{"compound": "TiNbCo₂Cu₂", "space_group": "P3̄m1, trigonal", "method": "MACE-MPA-0 (machine-learned potential)", "single-crystal elastic constant C44 [GPa]": 37.56, "highest Gamma-point phonon wavenumber of the calculated cell [1/cm]": 291.6, "VRH Poisson's ratio": 0.402, "speed of sound (longitudinal, polycrystalline) [km s⁻¹]": 5.040, "transverse elastic wave velocity in the polycrystal [km s⁻¹]": 2.043, "θ_D^el [K]": 291.7}
{"compound": "Cu3Si", "space_group": "Pmmn", "method": "GGA-PBEsol", "E_f [eV atom⁻¹]": -0.1, "experiment": "Cu3Si (phase not stated): formation enthalpy = -13.6 kJ/mol"}
{"compound": "Co₂PdNi₃", "space_group": "P3m1, trigonal", "method": "LDA", "average DOS within approximately ±0.4 eV of the Fermi level [states/eV per atom]": 1.338, "spin polarization around the Fermi energy [%]": -61.74, "highest spin moment of any atom [Bohr magnetons]": 1.698}
{"compound": "ZrTiTaVN₂", "space_group": "Pmm2, orthorhombic", "system": "SL with (m, n) = (1, 1)", "method": "GGA-PBEsol", "average DOS within approximately ±0.4 eV of the Fermi level [states/eV per atom]": 0.508}
{"compound": "VSe₂H", "system": "2D slab, bilayer, 180° twist, Se on top of H", "method": "HISS", "IP [eV]": 6.1}
{"compound": "La2ZrTiSiGe", "space_group": "P2221", "system": "1 + 1 superlattice", "method": "MACE-MPA-0 (machine-learned potential)", "cell volume per atom [Å^3/atom]": 24}
{"compound": "scheelite-type barium molybdate(VI)", "space_group": "I4₁/a, tetragonal", "method": "r²SCAN", "remark": "doubtful", "electron effective mass m* [m_0]": 2.51}
{"compound": "SnPbTe₂", "space_group": "P4/nmm, tetragonal", "system": "SL with (m, n) = (4, 4)", "method": "GGA-PBEsol", "cell volume per atom [Å^3/atom]": 32}
{"compound": "ZrRu₂Si₂", "space_group": "I4/mmm, tetragonal", "method": "r²SCAN", "E_f [eV atom⁻¹]": -0.8}
{"compound": "Sc₄Co₃Ga", "space_group": "P4/mmm, tetragonal", "method": "LDA (VWN)", "average DOS within approximately ±0.4 eV of the Fermi level [states/eV per atom]": 0.602, "highest spin moment of any atom [Bohr magnetons]": 0.000}
{"compound": "SiS₂ (silicon(IV) sulfide)", "system": "2D slab, two monolayers stacked with a 180° twist, sulfur above sulfur", "method": "r2SCAN+D3(BJ)", "interlayer binding energy E_b of the two sheets [J/m2]": 0.206}
{"compound": "Fe₂KSe₂", "space_group": "I4/mmm, tetragonal", "method": "r²SCAN", "remark": "doubtful: it includes the strain energy of another functional's geometry", "E_f [eV atom⁻¹]": -0.6}
{"compound": "MnMoIr₆", "space_group": "P3̄m1, trigonal", "system": "SL with (m, n) = (2, 2)", "method": "r²SCAN", "theoretical band gap [eV]": 0.0}
{"compound": "Co2Ni2In2BiSb", "space_group": "Pm", "system": "2 + 2 superlattice", "method": "vdW-DF-C09", "cell volume per atom [Å^3/atom]": 17}
{"compound": "Zr₄CoRh", "space_group": "P4/nmm, tetragonal", "system": "SL with (m, n) = (2, 2)", "method": "SOGGA", "average DOS within approximately ±0.4 eV of the Fermi level [states/eV per atom]": 1.019, "spin polarization around the Fermi energy [%]": -5.05, "highest spin moment of any atom [Bohr magnetons]": 0.800}
{"compound": "M-type lutetium orthotantalate", "method": "TPSS", "remark": "doubtful: it includes the strain energy of another functional's geometry", "E_f [eV atom⁻¹]": -3.3}
{"compound": "Ta₂Nb₅V₅", "space_group": "P2/c, monoclinic", "system": "SL with (m, n) = (2, 2)", "method": "AM05", "average DOS within approximately ±0.4 eV of the Fermi level [states/eV per atom]": 1.371}
{"compound": "ordered NbCoSi₀.₅Ge₀.₅", "space_group": "P2₁/m, monoclinic", "system": "SL with (m, n) = (2, 2)", "method": "r²SCAN", "average DOS within approximately ±0.4 eV of the Fermi level [states/eV per atom]": 0.505}
{"compound": "SrPbH₂O₂ClBr", "space_group": "P3m1, trigonal", "system": "SL with (m, n) = (2, 2)", "method": "r²SCAN", "cell volume per atom [Å^3/atom]": 19}
{"compound": "Mg2SiGeO6", "space_group": "Amm2", "system": "2 + 2 superlattice", "method": "MACE-MPA-0 (machine-learned potential)", "E_f [eV atom⁻¹]": -2.4}
{"compound": "Ag₂ScInS₄", "space_group": "I4̄, tetragonal", "system": "SL with (m, n) = (1, 1)", "method": "GGA-PBEsol", "electron effective mass m* [m_0]": 0.35}
{"compound": "ordered Zr₀.₅Ti₀.₅PtSi₂", "space_group": "C2/m, monoclinic", "system": "SL with (m, n) = (2, 2)", "method": "MS-PBEl", "average DOS within approximately ±0.4 eV of the Fermi level [states/eV per atom]": 0.286}
{"compound": "Co₂ZrSi₂", "space_group": "I4/mmm, tetragonal", "method": "AM05", "remark": "doubtful: it includes the strain energy of another functional's geometry", "E_f [eV atom⁻¹]": -0.9}
{"compound": "ordered Mg₀.₅Cd₀.₅At₂", "space_group": "I4̄, tetragonal", "system": "SL with (m, n) = (3, 3)", "method": "HSE", "E_f [eV atom⁻¹]": -1.1}